When an O atom (neighbours Zn at 1.84 Å (which has 4 O), Ga at 1.92 Å (4 O), In at 2.08 Å (5 O); 3.6 Å from the defect) at interstitial H (charge -1; as H on metal; nearest metals Ga at 1.7 Å, In at 2.0 Å, In at 2.4 Å, In at 3.2 Å and Ga at 3.4 Å) in amorphous InGaZnO4 of low density (4.75 g/cm³) is calculated with r²SCAN ΔSCF (remark: not checked against measurements; a learned potential made the glass; usually not the lowest form at this charge; without the cell's charged background, about 0.2 eV higher per unit of positive charge), the O 1s binding energy relative to the average for oxygen in the defect-free film is -0.45 eV.
We ran r²SCAN ΔSCF on the O atom (of those within 4 Å) whose 1s level changes most at interstitial H (charge -1) in amorphous In-Zn oxide (In:Zn = 1:5) (remark: not checked against measurements; a learned potential made the glass; without the cell's charged background, about 0.2 eV higher per unit of positive charge; most sites probably have a lower form) and found that its O 1s ⟨ΔE_b⟩ over 8 sites (zero at the mean O binding energy of the film without defects) is -0.15 eV, its O 1s core-level binding energy shift relative to the O average in the defect-free film (minimum over 8 sites) is -0.48 eV and its O 1s core-level shift (CLS) from the mean O 1s BE of the defect-free film, maximum across 8 sites is 0.37 eV.